Simulation summary

SiO2 on Si(110), Si dangling bond (backed by three Si, a centre of the Pb family) near the interface, 0.8 Å into the Si from interface 2, total charge 0, reaction: Si• + H2 → Si-H + H | hybrid DFT (HSE06) (remark: one path at one site in one model; this method missed its lab check) | reaction energy for infinitely separated reactants and products: 1.23 eV
amorphous SiO2 containing one OH for every six silicon atoms (simulated as Si36O75H6), reaction Si-O + CH3OH → Si-OCH3 + H-O of one molecule with one Si-O bond, search over bonds of this kind, lowest result | r²SCAN+rVV10 (remark: this method missed its lab check on reaction energies; the glass is a bond-switching model) | product-state energy with the free molecule plus empty glass as the zero of energy (negative = more stable): -0.73 eV
α-cristobalite SiO2(101) with 4.9 single silanols per nm², etch step (*O)2(*S)SiF + H(g) → (*O)2SiHF + *S• (H• breaking the Si-S back bond, from the Si side; S in place of one of the site's O neighbours), 1.63 nm² cell | r²SCAN+rVV10 (remark: so low a frequency is only rough) | lower limit for the imaginary reaction-coordinate frequency of the activated complex: 162 cm-1
an N vacancy near the interface of Si3N4 on Si(001), 0.5 Å into the Si from interface 2, total charge +1, reaction: among the atoms of the N vacancy + H2, a step that breaks Si-Si and H-H and forms Si-H, Si-H and Si-H | DFT (r2SCAN) (remark: one path at one site in one model; a more direct path may be much lower; only H's modes are counted, with one too many at the saddle; not checked against measurements) | ZPE correction to E_a,fwd with ordinary hydrogen (protium): -0.067 eV | ΔZPE of the forward barrier for D: -0.048 eV | zero-point energy correction to the reverse barrier for hydrogen: -0.025 eV | zero-point contribution to the barrier of the back reaction with deuterium: -0.018 eV | reaction ZPE change, products minus reactants, with ¹H: -0.042 eV | ZPE correction to the reaction energy (D): -0.030 eV
O vacancy near the a-SiO2/monolayer-MoS2 interface, SiO2 (amorphous), 7.5 Å in from interface 1, site with silicon coordination 2, μ_e at the valence band top of MoS2 (monolayer), energy referred to O2 molecules | r²SCAN+rVV10 (remark: one site in one model; includes a wider rearrangement of the stack; not converged with the cell's size; not checked against measurements) | formation energy of the defect with charge q = +2: 6.44 eV
α-In2Se3-type AlGaSSe2 monolayer, atomic planes Se/Al/S/Ga/Se from bottom to top, polar AbBaC form in the polar form's cell, polar form meaning the one with the fourfold metal on the bottom side | r²SCAN+rVV10 (remark: not checked against measurements; the polar form has no barrier to reversal) | total energy referenced to the polar state: 1.85 meV per 5-atom cell
amorphous In-Zn-O with In:Zn = 1:5, O atom (bonded to 4 Zn; 3.76 Å from the defect) at interstitial H (charge -1; as a hydroxyl; nearest metals Zn at 2.4 Å, Zn at 2.4 Å, Zn at 2.4 Å, Zn at 2.6 Å and Zn at 2.7 Å) | DFT (r2SCAN) (remark: such values missed their lab check; a learned potential made the glass; metals trap two of the electrons, and in HSE06 such forms are almost never as stable as charge +1; includes a lasting rearrangement of the glass) | NQCC C_Q for ¹⁷O: -1.58 MHz | asymmetry parameter of the nuclear quadrupole interaction: 0.73
SiH2Cl_ad on the Si termination of tetragonal MoSi2(112) already bearing F adatoms at an areal density of 16.9 nm⁻², lateral cell area: 1.24 nm² | RPBE//rev-vdW-DF2 (remark: the same calculation in rev-vdW-DF2 missed its lab check on clean surfaces; the surface itself rearranges; the layer rearranges into a higher form than its reference, and a lower one may exist; an adsorbed state may be short-lived; the layer has a lower arrangement that the search missed; may include a further rebuilding of the surface) | change in E_ads with respect to the pristine surface (positive = less strongly bound): 1.89 eV
V_Si near the interface of HfO2 over SiO2 on Si(110), 0.6 Å into the Si from interface 4, the lower (110) face of Si against SiO2, at a site bonded to 1 O + 3 Si | TASK (remark: one site in one model; shallow levels aren't counted; the defect moves or rebonds away from this site; includes a wider rearrangement of the stack) | defect charge stable across the Si bandgap: 0.00 e
tantalum trialuminide (space group I4/mmm, #139), D0₂₂ structure, compressive loading in the [001] direction, remaining stresses relaxed | RPBE | compressive Cauchy stress at a compressive strain of 12%: 30.7 GPa | compressive Cauchy stress at a compressive strain of 14%: 31.6 GPa | compressive Cauchy stress at a compressive strain of 15%: 30.8 GPa | compressive Cauchy stress at a compressive strain of 16%: 29.6 GPa
the reaction SiHCl3* → SiCl3* + H* on Si-terminated C54-TiSi2(111) precovered with 10.3 Cl per nm², 1.36 nm² cell | harmonic transition-state theory on rev-vdW-DF2 (remark: this method missed its lab check on clean surfaces' barriers; the surface itself rearranges; the layer rearranges into a lower form than its reference; the layer has a lower arrangement that the search missed; the barrier may be too high, as the path starts above the reactants' lowest state; counts from the reactant's rearranged layer; the top may be too high, as its layer is in a higher form than the reactant's; may include a further rebuilding of the surface; a lower path, on which other bonds change too, may exist; may be too fast, as any rise to the separated fragments isn't counted) | lg(k_fwd/s⁻¹) at 200 °C: -8.0 | lg(k_fwd/s⁻¹) at 300 °C: -4.3 | lg(k_fwd/s⁻¹) at 400 °C: -1.7
CH3CCHC(CH3)O* + O* formation from acetylacetonate (acac*) on Al/Ru-terminated RuAl(110), acac: acetylacetonate | RPBE//rev-vdW-DF2 | forward barrier E_a,fwd, referenced to the adsorbed reactant: 0.55 eV